{"compound": "an S vacancy with added NH near the interface of amorphous HfO2 on monolayer MoS2", "system": "1.5 Å into the monolayer MoS2 from interface 1", "method": "HSE06+D3(BJ)", "remark": "one site in one model; the passivant doesn't stay bonded at the defect; includes a wider rearrangement of the stack; this method missed its lab check", "(+2/+1) charge transition level above the VBM of monolayer MoS2 [eV]": 0.19, "(+1/0) charge transition level above the VBM of monolayer MoS2 [eV]": 0.62}